First-principles data

According to r2SCAN, Sr₂Mg₁₂Al₇ (No. 147) has a width of hyperbolic range of 0.00 eV and a mean interband ε2 from 800 to 2500 nm of 46.

According to r2SCAN, Fe₆CoRu (No. 166) has a width of hyperbolic range of 0.00 eV and a mean interband ε2 from 800 to 2500 nm of 59.

According to r2SCAN, YAg₈Ga₄ (No. 139) has a width of hyperbolic range of 0.00 eV and a mean interband ε2 from 800 to 2500 nm of 49.

At the r2SCAN level, V₆W₅Al (No. 65) shows a width of hyperbolic range of 0.00 eV and a mean interband ε2 from 800 to 2500 nm of 65.

According to r2SCAN, CaAuIn₃ (No. 11) has a width of hyperbolic range of 0.00 eV and a mean interband ε2 from 800 to 2500 nm of 45.

At the r2SCAN level, La₂Rh₃CuSi₄ (No. 115) shows a width of hyperbolic range of 0.00 eV and a mean interband ε2 from 800 to 2500 nm of 41.

At the r2SCAN level, Pt₂Ag₂Au₃ (No. 12) shows a width of hyperbolic range of 0.00 eV and a mean interband ε2 from 800 to 2500 nm of 32.

According to r2SCAN, CuInGa (No. 47) has a width of hyperbolic range of 0.00 eV and a mean interband ε2 from 800 to 2500 nm of 39.